First-principles data

With ωB97M-V/SMD//B3LYP-D4 with no outer waters, we obtain for [Au(HSO4)(H2O)3]²⁺(aq) (square planar, singlet, ligand bound by 1 sulfuryl O, protonated at sulfuryl O; ligand, in any protonation state: sulfate) a Wiberg bond order of the Au–O bond to the ligand's sulfuryl group of 0.47, a minimum Au–water Wiberg bond order of 0.37 and a max. WBI(Au–OH2) of 0.42.